Simulation summary

compound; space group; theory; largest local magnetic moment (spin contribution) [μ_B]
monoclinic C4H12Br4CuN2; C2/c, No. 15; rVV10; 0.432